Crystal  Space group  Functional  Calculated VBM–CBM gap [eV]
CrTiO₈S  P1, #1  r²SCAN+U  2.06
Na3Cu2FeO6  C2/m  r²SCAN+U  0.72